Calculated properties

* rocksalt MgO, V_Mg defect, total spin moment of 4 μB in the +2 charge state and 3 μB in the +1 charge state: HSE06 (remark: the spin is unsure; from an extrapolated curve; such values missed their lab check) reorganisation energy λ for q = +2, starting at the q = +1 equilibrium geometry 0.87 eV, Huang–Rhys factor in charge state +2, starting from the geometry of charge state +1 14
* reaction Ni(dmap)2* → Ni(CH3N(CH3)CH2C(CH3)O)(dmap)* + H* on Al/Ni-terminated NiAl(110) precovered with 21.9 Ni per nm², 1.64 nm² cell, dmap: 1-dimethylamino-2-propoxide: r²SCAN+rVV10//rev-vdW-DF2 (remark: the same calculation in rev-vdW-DF2 missed its lab check on clean surfaces' barriers; may include the slab's own magnetism; the clean surface was searched harder than the layer; it binds differently on the clean surface) ΔETS relative to the clean surface (gas-phase reference for both) -1.38 eV
* vapor-phase exchange reaction [Ir(acac)(cod)] + BCl3 → [Ir(cod)Cl] + BCl2OC(CH3)(CHC(CH3)(O)), acac: acetylacetonate, cod: 1,5-cyclooctadiene: ωB97X-D3(BJ) entropy change at 298 K and 1 bar from the separated reactants to the singlet activated complex of step 1 of 2 -174.1 J/(mol K), ZPE(TS) − ΣZPE(separated reactants) for step 1 of 2 on the singlet path 0.3 kJ mol⁻¹
* bare tetragonal SrTiO3(001), TiO2-ended, ordered monolayer of the thiol C12H26S (R-SH → RS* + H*, R = dodecyl, H* on a surface anion): rev-vdW-DF2 (remark: not checked against measurements; a small difference, which magnifies errors; at one density or more, protons moved, so the layer isn't quite the equation's product) differential reaction energy per molecule from 3.30 to 4.95 molecules/nm² (negative = favorable) -2.1 eV
* hexagonal GaN, F_i-As_N complex, q = 0, S = 1/2, approximate Cs symmetry: r²SCAN on HSE06 geometries (remark: this charge is never the stable one) net unpaired spin on all arsenic atoms combined 0.36 electrons, net unpaired spin on all fluorine atoms combined 0.12 electrons, net unpaired spin on all gallium atoms combined 0.19 electrons, net unpaired spin on all nitrogen atoms combined 0.33 electrons
* a free-standing (101) film of 6 cation layers cut from polar orthorhombic (Pmn21) HfO2, indexed on a 3.4 × 5.1 × 3.8 Å cell, with 2 H2O taken up on each face per 26 Å² cell, faces named by its polarization as cut: r²SCAN+rVV10 (remark: not checked against measurements; the film left that phase as it relaxed, and what it became depends on the search) average bond length of 4-fold coordinated O at the positive polar surface 2.16 Å, mean QTAIM charge of O with 4 nearest-neighbour cations at the polarisation's positive face -1.34 e, mean bond distance to the cation for 1-coordinate OH on the positively polarised face 1.99 Å, mean q_Bader of OH bound to 1 cation (P+ surface) -0.66 e, average bond length of OH coordinated to 2 cations on the positively polarized surface 2.13 Å, average Bader charge of OH coordinated to 2 cations on the positively polarized surface -0.67 e
* gas-phase ion-pair formation e⁻ + PCl2(SMe) → PCl2⁻ + SMe⁺ (rearranged) + e⁻: r²SCAN-D4//ωB97X-D3(BJ) (remark: not checked against measurements) thermodynamic threshold (T = 0 K) 9.10 eV
* orthorhombic Si2N2O [Cmc21], F_O defect, overall spin moment 1 μB when the defect charge is 0, 0 μB when it is -1, metastable arrangement when it is -1: r²SCAN (remark: one charge is never the lowest (negative U); such values missed their lab check) reorganisation energy λ for q = 0, starting at the q = -1 equilibrium geometry 1.40 eV, Huang–Rhys factor in charge state 0, starting from the geometry of charge state -1 33, effective phonon energy ħΩ in charge state 0, along the 0/-1 configuration coordinate 38 meV, reorganisation energy λ for q = -1, starting at the q = 0 equilibrium geometry 1.39 eV, Huang–Rhys factor in charge state -1, starting from the geometry of charge state 0 31, effective phonon energy ħΩ in charge state -1, along the 0/-1 configuration coordinate 39 meV